DFT results

1. WCrN₂ in P-3m1: GGA-PBE (remark: doubtful) near-Fermi-level density of states (DOS, window half-width ≈ 0.4 eV) 0.575 states/eV per atom, relative energy vs. P63/mmc ordering 49.47 meV/atom
2. ZnTlY₃P₄ in P-43m, uniaxially strained by +1.6% along [111], zero transverse strain: SevenNet-0 (machine-learned potential) E_strained − E_unstrained 1.201 meV/atom, applied uniaxial stress (σ > 0 for tension) 0.809 GPa
3. WGeSi in Cm, uniaxially strained by +1.6% along [001], zero transverse strain: r²SCAN near-Fermi-level density of states (DOS, window half-width ≈ 0.4 eV) 0.162 states/eV per atom
4. silver aluminate in R-3m: PW91 (remark: doubtful) directionally averaged hole effective mass (harmonic mean) 1.286 m₀
5. rock-salt HfC in Fm-3m: GGA-PBE V/N 12.5 Å3/atom
6. ordered ZnS₀.₂Se₀.₄Te₀.₄ in R3m: Stillinger-Weber (force field) (remark: without LO-TO splitting) highest-frequency Γ mode without LO–TO splitting 417 cm⁻¹
7. rock salt scandium nitride, uniaxial [110] strain of -3.6%: TPSS near-Fermi-level density of states (DOS, window half-width ≈ 0.2 eV) 0.025 states/eV per atom
8. CuAu-ordered GaAlN2 in P-4m2, -1.5% biaxial strain in the (110) plane: PET-OMat-S (machine-learned potential) E_strained − E_unstrained 4.452 meV/atom, average in-plane normal stress (+ tensile, − compressive) -4.351 GPa
9. Al₂GeSiO₇ in Cm: SevenNet-0+D3(BJ) (machine-learned potential) (remark: without LO-TO splitting) highest-frequency Γ mode without LO–TO splitting 1098 cm⁻¹
10. ordered Ge₀.₅Si₀.₅C in P-6m2: GGA-PBE calculated band gap E_g 1.35 eV
11. Co₁₀MnCa in P6/mmm, lattice parameters set to CaTiCo₁₀ values: GGA-PBE near-Fermi-level density of states (DOS, window half-width ≈ 0.4 eV) 1.232 states/eV per atom, spin polarization near the Fermi level -75.52 %, highest spin moment of any atom 3.875 Bohr magnetons
12. ordered Sn₀.₂₅Si₀.₂₅Ge₀.₅O₂ in P2/m, sheared by +3.38% between the [001] and [010] axes: GGA-PBE wavenumber of the lowest-lying optical phonon at the Brillouin zone centre (negative if imaginary) 139.6 cm⁻¹
13. Cd₄CsP₃ in R-3m: GGA-PBEsol formation energy -0.19 eV per atom
14. ordered Cs₀.₅Rb₀.₅Cl₄ in Pc, -1.5% isotropic strain within the (100) plane: GGA-PBE E_strained − E_unstrained 0.679 meV/atom, average in-plane normal stress (+ tensile, − compressive) -0.098 GPa
15. zinc blende Sn₀.₅Ge₀.₅: GGA-PBEsol N(E_F) 0.055 states/eV per atom
16. ordered Hf₀.₅Zr₀.₅C in R-3m, sheared by +3.6% between the [0001] and [1-100] axes: GGA-PBEsol average nearest-neighbor distance 2.296 Å, minimum distance from Zr to its nearest neighbors 2.308 Å, longest Zr–X distance (X = first-shell neighbor) 2.372 Å